[HSE06 on r2SCAN geometries] Zn2SnO4 (P4122) with 25% of the Sn sites occupied by Ge (3.1×10²¹ cm⁻³), neutral dopants in a periodic supercell, undoped r2SCAN lattice parameters, without SOC (remark: not checked against measurements): Ev(doped) − Ev(undoped) for the lowest sublevel of the split edge = 0.027 eV, Bloch spectral weight of the lowest level of the split VBM = 77 %, dopant-induced energy shift of the second-lowest-lying state split from the valence-band edge = 0.122 eV, spectral weight (SW) of the second lowest of the levels split from the top of the valence band = 19 %
[r2SCAN+rVV10] β-phase Si3N4 (0001) surface with areal densities of 6.0 NH2/nm² and 6.0 NH/nm², band of the antisymmetric Si-N stretch of NH2 bonded to two Si (one mode per cell) at the reacting site before the step N-MoF5* + N2H4 → N-MoF4(NHNH2)* + HF (earlier: MoF6 binds at N-H and loses F as HF; one surface proton had also moved), slab model with a cell area of 1.5 nm² (remark: not checked against measurements; less sure, as it couples to atoms that were held): integrated IR absorption intensity per cell, polarised along the surface normal = 4.0 km/mol
[PBEsol at r2SCAN's lattice] CaF2 (calcium fluoride) in Fm-3m, oxygen–oxygen defect pair (O_F–O_F), q = +1, 2/m 2/m 2/m (D2h) symmetry: length of the defect's O-O bond = 1.340 Å
[HSE06 on r2SCAN geometries] amorphous 2:1:2 indium-gallium-zinc oxide, O atom (bonded to 2 In and 2 Ga at 1.83 to 2.58 Å), quenched structure 5, no defects (remark: such values missed their lab check; a learned potential made the glass): ¹⁷O quadrupolar coupling constant C_Q = 4.46 MHz
[r2SCAN+rVV10] aniline adsorbed on AlN(10-10), with one F on each top Al and one H on each top N, molecular adsorbate, areal density 1.08 nm⁻²: shortest N-H···N hydrogen bond length, from surface H to acceptor N = 2.00 Å, largest change in carbon-nitrogen bond length on adsorption = 0.022 Å
[r2SCAN ΔSCF] 4H-silicon carbide in P6_3mc, boron–scandium defect pair (B_C–Sc_Si), 4H polytype, charge 0, on the C site with 4 Si at 1.88 to 1.90 Å and the Si site with 4 C at 1.88 to 1.89 Å, atom: Sc with 3 C at 2.12 to 2.17 Å and 1 B at 2.22 Å, part of the defect (remark: such values missed their lab check, which had only other elements): Sc 2p core-level binding energy shift relative to substitutional Sc on the Si site in charge state -1 = 1.16 eV, initial-state term of ΔEB(Sc 2p) (reference: Sc on the Si site, defect charge -1) = 1.36 eV, final-state relaxation contribution to the Sc 2p BE shift (reference: Sc on the Si sublattice at charge -1) = -0.20 eV
[PBEsol] La/Nb co-substituted Pca2₁ ZrO2 (La on 6.25% of cation sites, Nb on 6.25% of cation sites), (001) thin film, in-plane biaxial strain -2%, one Zr28La2Nb2O64 quasirandom supercell, homogeneous ferroelectric switching with the path passing through the tetragonal polymorph (remark: not checked against measurements): activation barrier for ferroelectric switching = 23.8 meV per formula unit, end-point energy difference of the switching path (final minus initial) at fixed dopant arrangement = -6.7 meV per formula unit, half of the polarisation reversal 2P_s along the c-axis = 57.4 μC/cm2
[optB88-vdW//rev-vdW-DF2] Al(N(CH3)2)2F adsorbed on Al-terminated Ni2Al3(10-11) (remark: the same calculation in rev-vdW-DF2 missed its lab check): chemisorption or physisorption energy (negative if bound) = -3.44 eV, E_f [Al(s)/CH4(g)/NH3(g)/HF(g)/H2(g) references] = -1.81 eV